Computed values

| Crystal | Symmetry | System | Functional | Remark | Result |
|---|---|---|---|---|---|
| LaPd2SbP | P4/nmm | - | OFR2 | - | density of states within about 0.4 eV of the Fermi energy 0.393 states/eV per atom |
| orthorhombic LuGe | Cmcm | - | GGA-PBEsol | - | density of states within about 0.4 eV of the Fermi energy 0.440 states/eV per atom |
| SrCaMg4In2O2 | P4/mmm | 2 + 2 superlattice | GGA-PBEsol | - | density of states within about 0.4 eV of the Fermi energy 0.347 states/eV per atom |
| orthorhombic CuAlPd2 | Pmma | (4+4) SL | r²SCAN | - | density of states within about 0.4 eV of the Fermi energy 0.340 states/eV per atom |
| trigonal ordered Ta0.5Nb0.5PtSe3Te | P3m1 | (2+2) SL | r2SCAN+D3(BJ) | - | density of states within about 0.4 eV of the Fermi energy 0.338 states/eV per atom |
| tetragonal Ir4W | I4/m | - | rSCAN | - | density of states within about 0.4 eV of the Fermi energy 0.824 states/eV per atom |
| monoclinic ordered Hf0.5Ti0.5Te2 | C2/m | - | vdW-DF2 | - | density of states within about 0.4 eV of the Fermi energy 0.459 states/eV per atom |
| trigonal Nb5Ta | P-3m1 | - | GGA-PBEsol | - | density of states within about 0.4 eV of the Fermi energy 1.390 states/eV per atom |
| orthorhombic Hf4C3S | Cmmm | - | mBEEF | - | density of states within about 0.4 eV of the Fermi energy 0.237 states/eV per atom |
| tetragonal PdPtFe2SiGe | P4mm | (2+2) SL | rSCAN | - | density of states within about 0.4 eV of the Fermi energy 0.527 states/eV per atom; spin polarization ratio near the Fermi energy -63.16 %; largest single-site spin moment (m_max) 2.238 μ_B |
| monoclinic ZnTiHfN | P2/m | (1+1) SL | MS0 | - | density of states within about 0.4 eV of the Fermi energy 0.458 states/eV per atom |
| Hf2V2FeRuNi2 | Pmm2 | 1 + 1 superlattice | GGA-PBEsol | - | density of states within about 0.4 eV of the Fermi energy 1.056 states/eV per atom |
| orthorhombic BiAu2In | Amm2 | - | r²SCAN | - | density of states within about 0.4 eV of the Fermi energy 0.373 states/eV per atom |
| tetragonal ordered ScPtPdZn0.5Cd0.5 | P-4m2 | (2+2) SL | BEEF-vdW | - | density of states within about 0.4 eV of the Fermi energy 0.508 states/eV per atom |
| Ba2MgCu3Sb2P2 | Pmm2 | 1 + 1 superlattice | GGA-PBEsol | - | density of states within about 0.4 eV of the Fermi energy 0.202 states/eV per atom |
| monoclinic Co4Ir2MoNb | Pm | (1+1) SL | DFT-LDA | - | density of states within about 0.4 eV of the Fermi energy 0.896 states/eV per atom |
| orthorhombic AlNiCuB2 | Cmmm | (2+2) SL | r2SCAN-L | - | density of states within about 0.4 eV of the Fermi energy 0.340 states/eV per atom |
| trigonal Al2Co2Ge | P-3m1 | - | r²SCAN | - | density of states within about 0.4 eV of the Fermi energy 0.589 states/eV per atom |
| A15 Nb3Pt | Pm-3n | - | TPSS | - | density of states within about 0.4 eV of the Fermi energy 1.106 states/eV per atom |
| 1T-NbTe2 | - | - | r2SCAN+D3(BJ) | - | density of states within about 0.4 eV of the Fermi energy 0.569 states/eV per atom |
| monoclinic ordered Ba0.25Sr0.5Ca0.25Ir | Pm | (1+1) SL | GGA-PBEsol | - | density of states within about 0.4 eV of the Fermi energy 0.568 states/eV per atom |
| hexagonal W2FeMnP4 | P-6m2 | (2+2) SL | TASK | - | density of states within about 0.4 eV of the Fermi energy 0.427 states/eV per atom; spin polarization ratio near the Fermi energy -40.02 %; largest single-site spin moment (m_max) 2.762 μ_B |
| tetragonal Ru2LaAsSi | I4mm | - | r²SCAN | - | density of states within about 0.4 eV of the Fermi energy 0.405 states/eV per atom |
| tetragonal Pt2NdSi2 | I4/mmm | - | r²SCAN | doubtful: the cell isn't fully relaxed | density of states within about 0.4 eV of the Fermi energy 1.135 states/eV per atom; spin polarization ratio near the Fermi energy 46.66 %; largest single-site spin moment (m_max) 2.968 μ_B |